Calculated properties

According to DFT (r2SCAN), Ni₄Si in I4/m has a formation energy of -0.29 eV/atom.
At the DFT (r2SCAN) level, zinc monoxide in Immm shows a density of 6.04 g/cm³, an energy above competing phases of 93 meV/atom and a cohesive energy of 3.67 eV/atom. When ZnO (P63mc) is measured, the cohesive energy is 174 kcal/mol, or 3.77 eV per atom. When ZnO (zincite, P63mc) is measured, the density is 5.61 g/cm³.
According to r²SCAN+rVV10, In₂SiO₅ in Pnnm has a bulk modulus of 116 GPa.
At the DFT (r2SCAN) level, AlMn₄B₄ in Immm shows a magnetic moment of 0.00 μB/atom.